Q: What does r2SCAN give for the (10-11) CoTe surface in No. 194?
A: The WF is 4.89 eV.

Q: What does r2SCAN give for the (111) τ-Ni20Al3B6 surface (no spin)?
A: The specific surface energy is 2.39 J/m2.